compound & symmetry & functional & shortfall of the RPA's cohesive energy [eV per atom] \\
\hline
TeSe3O9 & Cc & derived from diffusion Monte Carlo on cohesion (with LDA's fixed nodes) and from the RPA on formation and cohesion (on r2SCAN's orbitals) & 0.07 \\
B1 MgSe & - & derived from diffusion Monte Carlo on cohesion (with LDA's fixed nodes) and from the RPA on formation and cohesion (on r2SCAN's orbitals) & 0.14 \\
LiSr4B3N6 & Im-3m & derived from diffusion Monte Carlo on cohesion (with LDA's fixed nodes) and from the RPA on formation and cohesion (on r2SCAN's orbitals) & 0.19 \\
S & R-3 & derived from diffusion Monte Carlo on cohesion (with LDA's fixed nodes) and from the RPA on formation and cohesion (on r2SCAN's orbitals) & 0.10 \\